HSE03 predicts that a MgCdZnS$_{3}$(10$\bar{1}$0) slab in P6$_{3}$mc (6.9 Å film) has a theoretical bandgap of 1.1 eV. PBEsol predicts that the (110) surface of GaAl2P3 in C2221 (5.2 Å film) has an ionization energy of 5.8 eV.